Within harmonic transition-state theory on rev-vdW-DF2, the reaction Ta(HN(CH3)2)(N(CH3)2)2(NH2)* → Ta(N(CH3)2)2(NH2)* + HN(CH3)2* on N-terminated ε-TaN(10-11) (remark: this method missed its lab check on barriers) is found to have a log10 of the forward rate coefficient in s⁻¹ at 200 °C of 9.1, a log10 of the forward rate coefficient in s⁻¹ at 300 °C of 9.8, a log10 of the forward rate coefficient in s⁻¹ at 400 °C of 10.4 and a log10 of the reverse reaction rate per site in s⁻¹ at unit coverages and 300 °C of -2.4. Within harmonic transition-state theory on optB88-vdW//rev-vdW-DF2, the reaction SiHCl3* → SiHCl2* + Cl* on Mo/Si-terminated tetragonal MoSi2(110) (remark: the same calculation in rev-vdW-DF2 missed its lab check on barriers) is found to have a log10 of the forward rate coefficient in s⁻¹ at 200 °C of 10.9, a log10 of the forward rate coefficient in s⁻¹ at 300 °C of 11.3, a log10 of the forward rate coefficient in s⁻¹ at 400 °C of 11.5, a log10 of the reverse reaction rate per site in s⁻¹ at unit coverages and 300 °C of 8.5 and a log10 γ at 300 °C, γ = reaction probability per gas-surface collision of 0.0. Within harmonic transition-state theory on rev-vdW-DF2, SiF2CH3_ads → SiFCH3_ads + F_ads on silicon-terminated CoSi2(111) (remark: this method missed its lab check on barriers) is found to have a log10 of the forward rate coefficient in s⁻¹ at 200 °C of 7.4, a log10 of the forward rate coefficient in s⁻¹ at 300 °C of 8.2, a log10 of the forward rate coefficient in s⁻¹ at 400 °C of 8.8 and a log10 of the reverse reaction rate per site in s⁻¹ at unit coverages and 300 °C of 11.0. Within harmonic transition-state theory on r²SCAN+rVV10//rev-vdW-DF2, CH2CHNCH2_ads → CH2CNCH2_ads + H_ads on silicon-terminated NiSi2(111) (remark: the same calculation in rev-vdW-DF2 missed its lab check on barriers) is found to have a log10 of the forward rate coefficient in s⁻¹ at 200 °C of -0.4, a log10 of the forward rate coefficient in s⁻¹ at 300 °C of 2.1, a log10 of the forward rate coefficient in s⁻¹ at 400 °C of 3.8, a log10 of the reverse reaction rate per site in s⁻¹ at unit coverages and 300 °C of 6.0 and a log10 γ at 300 °C, γ = reaction probability per gas-surface collision of 0.0. Within harmonic transition-state theory on rev-vdW-DF2, the elementary step CH3CHCHC* → CH3CCHC* + H* on the Si-terminated (210) surface of HfSi (cell with b < c < a) (remark: this method missed its lab check on barriers) is found to have a log10 of the forward rate coefficient in s⁻¹ at 200 °C of 3.2, a log10 of the forward rate coefficient in s⁻¹ at 300 °C of 4.9, a log10 of the forward rate coefficient in s⁻¹ at 400 °C of 6.1 and a log10 of the reverse reaction rate per site in s⁻¹ at unit coverages and 300 °C of 4.9. the reaction TiI* → Ti* + I* on Si/Ti-terminated C54-TiSi2(131) (axes a < b < c) was studied in harmonic transition-state theory on rev-vdW-DF2 (remark: this method missed its lab check on barriers), where its log10 of the forward rate coefficient in s⁻¹ at 200 °C equals 4.8, its log10 of the forward rate coefficient in s⁻¹ at 300 °C equals 6.1, its log10 of the forward rate coefficient in s⁻¹ at 400 °C equals 7.0 and its log10 of the reverse reaction rate per site in s⁻¹ at unit coverages and 300 °C equals 12.3. Within harmonic transition-state theory on RPBE//rev-vdW-DF2, the decomposition of adsorbed CH2NC to adsorbed CH2 and CN over the Mo/N-terminated (001) surface of β-Mo2N (remark: the program warned about an electronic state) is found to have a log10 of the forward rate coefficient in s⁻¹ at 200 °C of 2.3, a log10 of the forward rate coefficient in s⁻¹ at 300 °C of 4.3 and a log10 of the forward rate coefficient in s⁻¹ at 400 °C of 5.7. Within harmonic transition-state theory on r²SCAN+rVV10//rev-vdW-DF2, the reaction Ni(tmeda)Cl2* → Ni(CH3N(CH2)CH2CH2N(CH3)CH3)Cl2* + H* on Al/Ni-terminated NiAl(110) precovered with 6.1 Cl per nm² (1.64 nm² cell, tmeda: tetramethylethylenediamine) (remark: the same calculation in rev-vdW-DF2 missed its lab check on clean surfaces' barriers; the search may have missed a lower arrangement of the layer; the barrier may be too low, as DFT didn't follow the whole path; may be too fast, as any rise to the separated fragments isn't counted; may be bound too weakly, as this method favours another spin) is found to have a log10 of the forward rate coefficient in s⁻¹ at 200 °C of 2.1, a log10 of the forward rate coefficient in s⁻¹ at 300 °C of 4.2 and a log10 of the forward rate coefficient in s⁻¹ at 400 °C of 5.6. the conversion of cyclo[CH2CH2CHCHCH] to cyclopentadiene and atomic hydrogen (all species adsorbed) on the nickel/silicon-terminated (111) plane of NiSi was studied in harmonic transition-state theory on r²SCAN+rVV10//rev-vdW-DF2 (remark: the same calculation in rev-vdW-DF2 missed its lab check on barriers), where its log10 of the forward rate coefficient in s⁻¹ at 200 °C equals 0.0, its log10 of the forward rate coefficient in s⁻¹ at 300 °C equals 2.2, its log10 of the forward rate coefficient in s⁻¹ at 400 °C equals 3.8 and its log10 of the reverse reaction rate per site in s⁻¹ at unit coverages and 300 °C equals 4.1. the reaction WHO2Cl* + H* → WO2Cl* + H2* on W(110) was studied in harmonic transition-state theory on optB88-vdW//rev-vdW-DF2 (remark: the same calculation in rev-vdW-DF2 missed its lab check on barriers; probably too high; only an estimate, as no saddle converged), where its base-10 logarithm of the per-site forward rate constant in s⁻¹ at 200 °C and unit coverages equals -1.8, its base-10 logarithm of the per-site forward rate constant in s⁻¹ at 300 °C and unit coverages equals 1.3, its base-10 logarithm of the per-site forward rate constant in s⁻¹ at 400 °C and unit coverages equals 3.4 and its log10 of the reverse reaction rate per site in s⁻¹ at unit coverages and 300 °C equals 5.0. Within harmonic transition-state theory on rev-vdW-DF2, *RhCl(CO) → *Rh(CO) + *Cl over Rh(111) (remark: this method missed its lab check on barriers) is found to have a log10 of the forward rate coefficient in s⁻¹ at 200 °C of 8.1, a log10 of the forward rate coefficient in s⁻¹ at 300 °C of 8.9, a log10 of the forward rate coefficient in s⁻¹ at 400 °C of 9.4 and a log10 of the reverse reaction rate per site in s⁻¹ at unit coverages and 300 °C of 11.5. Within harmonic transition-state theory on RPBE//rev-vdW-DF2, the dissociation of BH2N(C(CH3)(NCH3))(CH3)* into Me-amd* and BH2* on Ru(10-15) (Me-amd: N,N'-dimethylacetamidinate) is found to have a log10 of the forward rate coefficient in s⁻¹ at 200 °C of 9.6, a log10 of the forward rate coefficient in s⁻¹ at 300 °C of 10.3, a log10 of the forward rate coefficient in s⁻¹ at 400 °C of 10.9, a log10 of the reverse reaction rate per site in s⁻¹ at unit coverages and 300 °C of 2.1 and a log10 γ at 300 °C, γ = reaction probability per gas-surface collision of 0.0. Within harmonic transition-state theory on optB88-vdW//rev-vdW-DF2, CH3NC* dissociation into CH3N* and C* on the Al-terminated γ-TiAl(110) surface (remark: the same calculation in rev-vdW-DF2 missed its lab check on barriers) is found to have a log10 of the forward rate coefficient in s⁻¹ at 200 °C of 5.5, a log10 of the forward rate coefficient in s⁻¹ at 300 °C of 6.8, a log10 of the forward rate coefficient in s⁻¹ at 400 °C of 7.7 and a log10 of the reverse reaction rate per site in s⁻¹ at unit coverages and 300 °C of -0.9. the reaction HCOOH* → HCOO* + H* on Ir(211) was studied in harmonic transition-state theory on optB88-vdW//rev-vdW-DF2 (remark: the same calculation in rev-vdW-DF2 missed its lab check on barriers), where its log10 of the forward rate coefficient in s⁻¹ at 200 °C equals 11.6, its log10 of the forward rate coefficient in s⁻¹ at 300 °C equals 11.8, its log10 of the forward rate coefficient in s⁻¹ at 400 °C equals 12.0, its log10 of the reverse reaction rate per site in s⁻¹ at unit coverages and 300 °C equals 1.3 and its log10 γ at 300 °C, γ = reaction probability per gas-surface collision equals 0.0. Within harmonic transition-state theory on optB88-vdW//rev-vdW-DF2, RuCl4* → RuCl3* + Cl* on Ru/Si-terminated RuSi(110) with the CsCl structure (remark: the same calculation in rev-vdW-DF2 missed its lab check on barriers; further bonds break past the saddle) is found to have a log10 of the forward rate coefficient in s⁻¹ at 200 °C of 9.2, a log10 of the forward rate coefficient in s⁻¹ at 300 °C of 9.9, a log10 of the forward rate coefficient in s⁻¹ at 400 °C of 10.4, a log10 of the reverse reaction rate per site in s⁻¹ at unit coverages and 300 °C of 9.5 and a log10 γ at 300 °C, γ = reaction probability per gas-surface collision of 0.0. Within harmonic transition-state theory on RPBE//rev-vdW-DF2, Si2Cl6* → 2 SiCl3* on Co/Si-terminated CoSi(100) (remark: the reactant is unbound in this method, so this means little) is found to have a log10 of the forward rate coefficient in s⁻¹ at 200 °C of 8.4, a log10 of the forward rate coefficient in s⁻¹ at 300 °C of 9.3 and a log10 of the forward rate coefficient in s⁻¹ at 400 °C of 9.9. the reaction Al(iPr-amd)(CH3)2* → Al(CH3)2* + iPr-amd* on Cu(111) (iPr-amd: N,N'-diisopropylacetamidinate) was studied in harmonic transition-state theory on rev-vdW-DF2 (remark: this method missed its lab check on barriers), where its log10 of the forward rate coefficient in s⁻¹ at 200 °C equals 2.2, its log10 of the forward rate coefficient in s⁻¹ at 300 °C equals 3.8, its log10 of the forward rate coefficient in s⁻¹ at 400 °C equals 4.9, its log10 of the reverse reaction rate per site in s⁻¹ at unit coverages and 300 °C equals 9.3 and its log10 γ at 300 °C, γ = reaction probability per gas-surface collision equals -6.8. Within harmonic transition-state theory on r²SCAN+rVV10//rev-vdW-DF2, the reaction Mo(N(CH3)2)* → Mo(CH3NCH2)* + H* on Mo(110) (remark: the same calculation in rev-vdW-DF2 missed its lab check on barriers) is found to have a log10 of the forward rate coefficient in s⁻¹ at 200 °C of 6.9, a log10 of the forward rate coefficient in s⁻¹ at 300 °C of 7.9, a log10 of the forward rate coefficient in s⁻¹ at 400 °C of 8.7 and a log10 of the reverse reaction rate per site in s⁻¹ at unit coverages and 300 °C of -0.4. Within harmonic transition-state theory on RPBE//rev-vdW-DF2, the reaction CH3C(CH)O(a) → CH3C(C)O(a) + H(a) on RhSi(011) in the MnP structure with Si termination (axes b < a < c) is found to have a log10 of the forward rate coefficient in s⁻¹ at 200 °C of -1.5, a log10 of the forward rate coefficient in s⁻¹ at 300 °C of 1.1, a log10 of the forward rate coefficient in s⁻¹ at 400 °C of 2.9 and a log10 of the reverse reaction rate per site in s⁻¹ at unit coverages and 300 °C of 7.1. Within harmonic transition-state theory on RPBE//rev-vdW-DF2, *AlH(CH3)I → *Al(CH3)I + *H on theta-CuAl2(001) (Al-terminated) is found to have a log10 of the forward rate coefficient in s⁻¹ at 200 °C of 8.4, a log10 of the forward rate coefficient in s⁻¹ at 300 °C of 9.2, a log10 of the forward rate coefficient in s⁻¹ at 400 °C of 9.9, a log10 of the reverse reaction rate per site in s⁻¹ at unit coverages and 300 °C of 10.3 and a log10 γ at 300 °C, γ = reaction probability per gas-surface collision of 0.0. the reaction CH2C(O)CHC(CH)O* → CH2C(O)CHC(C)O* + H* on Co(0001) was studied in harmonic transition-state theory on optB88-vdW//rev-vdW-DF2 (remark: the same calculation in rev-vdW-DF2 missed its lab check on barriers), where its log10 of the forward rate coefficient in s⁻¹ at 200 °C equals 7.1, its log10 of the forward rate coefficient in s⁻¹ at 300 °C equals 8.2, its log10 of the forward rate coefficient in s⁻¹ at 400 °C equals 9.0 and its log10 of the reverse reaction rate per site in s⁻¹ at unit coverages and 300 °C equals 8.6. Within harmonic transition-state theory on optB88-vdW//rev-vdW-DF2, *CH3CH2C(O)CHCHCHCH → *CH3CHC(O)CHCHCHCH + *H over Ni(111) (remark: the same calculation in rev-vdW-DF2 missed its lab check on barriers) is found to have a log10 of the forward rate coefficient in s⁻¹ at 200 °C of 8.8, a log10 of the forward rate coefficient in s⁻¹ at 300 °C of 9.5 and a log10 of the forward rate coefficient in s⁻¹ at 400 °C of 10.0. Within harmonic transition-state theory on rev-vdW-DF2, the step from cyclo[C(CH2)CHCHCHCH]* and O* (initial state) to cyclo[C(CH2)CCHCHCH]* and OH* (final state) on the Pt(111) facet (remark: this method missed its lab check on barriers) is found to have a base-10 logarithm of the per-site forward rate constant in s⁻¹ at 200 °C and unit coverages of -1.7, a base-10 logarithm of the per-site forward rate constant in s⁻¹ at 300 °C and unit coverages of 0.9, a base-10 logarithm of the per-site forward rate constant in s⁻¹ at 400 °C and unit coverages of 2.7 and a log10 of the reverse reaction rate per site in s⁻¹ at unit coverages and 300 °C of 8.2. Within harmonic transition-state theory on RPBE//rev-vdW-DF2, the reaction Sc(MeCp)* → Sc(cyclo[C(CH2)CHCHCHCH])* + H* on Al/Sc-terminated Al3Sc(111) (remark: the barrier may be too low, as DFT didn't follow the whole path) is found to have a log10 of the forward rate coefficient in s⁻¹ at 200 °C of 2.1, a log10 of the forward rate coefficient in s⁻¹ at 300 °C of 4.0, a log10 of the forward rate coefficient in s⁻¹ at 400 °C of 5.3 and a log10 of the reverse reaction rate per site in s⁻¹ at unit coverages and 300 °C of 8.6. Within harmonic transition-state theory on RPBE//rev-vdW-DF2, *HfNCl2 + *H → *HfNCl + *HCl on the mixed Hf/N-terminated HfN(100) surface (remark: the program warned about an electronic state; freeing the products takes more than this barrier; a much lower path may exist; only an estimate, as no saddle converged; a reactant or product has no intact minimum) is found to have a base-10 logarithm of the per-site forward rate constant in s⁻¹ at 200 °C and unit coverages of -19.8, a base-10 logarithm of the per-site forward rate constant in s⁻¹ at 300 °C and unit coverages of -14.0 and a base-10 logarithm of the per-site forward rate constant in s⁻¹ at 400 °C and unit coverages of -9.9. the SiCl2CH2CHCH2* → SiClCH2CHCH2* + Cl* step on the Si-terminated IrSi(011) slab (axes b < a < c) was studied in harmonic transition-state theory on RPBE//rev-vdW-DF2 (remark: no saddle was found on the path), where its log10 of the forward rate coefficient in s⁻¹ at 200 °C equals 11.2, its log10 of the forward rate coefficient in s⁻¹ at 300 °C equals 11.6, its log10 of the forward rate coefficient in s⁻¹ at 400 °C equals 11.9 and its log10 of the reverse reaction rate per site in s⁻¹ at unit coverages and 300 °C equals 7.9. Within harmonic transition-state theory on optB88-vdW//rev-vdW-DF2, the reaction SiFI* → SiI* + F* on Si-terminated ZrSi2(021) (axes c < a < b) (remark: the same calculation in rev-vdW-DF2 missed its lab check on barriers) is found to have a log10 of the forward rate coefficient in s⁻¹ at 200 °C of 6.6, a log10 of the forward rate coefficient in s⁻¹ at 300 °C of 7.6, a log10 of the forward rate coefficient in s⁻¹ at 400 °C of 8.4 and a log10 of the reverse reaction rate per site in s⁻¹ at unit coverages and 300 °C of 4.9. the decomposition of adsorbed Al(acac)Cl to adsorbed Al(acac) and an adsorbed chlorine atom on the Al/Rh-terminated (110) surface of RhAl (acac: acetylacetonate) was studied in harmonic transition-state theory on rev-vdW-DF2 (remark: this method missed its lab check on barriers), where its log10 of the forward rate coefficient in s⁻¹ at 200 °C equals 9.5, its log10 of the forward rate coefficient in s⁻¹ at 300 °C equals 10.6, its log10 of the forward rate coefficient in s⁻¹ at 400 °C equals 11.3 and its log10 of the reverse reaction rate per site in s⁻¹ at unit coverages and 300 °C equals 10.3. PF2_ads → PF_ads + F_ads on aluminum-terminated RuAl(100) was studied in harmonic transition-state theory on RPBE//rev-vdW-DF2 (remark: further bonds break past the saddle), where its log10 of the forward rate coefficient in s⁻¹ at 200 °C equals 10.2, its log10 of the forward rate coefficient in s⁻¹ at 300 °C equals 10.6, its log10 of the forward rate coefficient in s⁻¹ at 400 °C equals 10.9 and its log10 of the reverse reaction rate per site in s⁻¹ at unit coverages and 300 °C equals -5.0. Within harmonic transition-state theory on optB88-vdW//rev-vdW-DF2, AlBrI3_ads → AlBrI2_ads + I_ads on aluminum-terminated Al3Ta(110) (remark: the same calculation in rev-vdW-DF2 missed its lab check on barriers; a bond is so stretched that an adsorbate may be little more than its pieces; an earlier saddle may be higher) is found to have a log10 of the forward rate coefficient in s⁻¹ at 200 °C of 11.6, a log10 of the forward rate coefficient in s⁻¹ at 300 °C of 11.7 and a log10 of the forward rate coefficient in s⁻¹ at 400 °C of 11.8. the surface reaction W(OH)F4* + H* → WF4* + H2O* on the Si-terminated (112) surface of tetragonal WSi2 was studied in harmonic transition-state theory on RPBE//rev-vdW-DF2 (remark: only an estimate, as no saddle converged), where its base-10 logarithm of the per-site forward rate constant in s⁻¹ at 200 °C and unit coverages equals -4.3, its base-10 logarithm of the per-site forward rate constant in s⁻¹ at 300 °C and unit coverages equals -0.9, its base-10 logarithm of the per-site forward rate constant in s⁻¹ at 400 °C and unit coverages equals 1.5 and its log10 of the reverse reaction rate per site in s⁻¹ at unit coverages and 300 °C equals 6.7. AlH(CH3)2I* + TiI3* -> Al(CH3)2I* + TiHI3* on Al-terminated Al3Ti (110) was studied in harmonic transition-state theory on optB88-vdW//rev-vdW-DF2 (remark: the same calculation in rev-vdW-DF2 missed its lab check on barriers; a bond is so stretched that an adsorbate may be little more than its pieces; the saddle is only one stage's, and another may be higher; the barrier may be far too high, as the path may not begin at the reactant's lowest pose; DFT didn't follow the whole path), where its base-10 logarithm of the per-site forward rate constant in s⁻¹ at 200 °C and unit coverages equals 8.3, its base-10 logarithm of the per-site forward rate constant in s⁻¹ at 300 °C and unit coverages equals 9.0 and its base-10 logarithm of the per-site forward rate constant in s⁻¹ at 400 °C and unit coverages equals 9.5.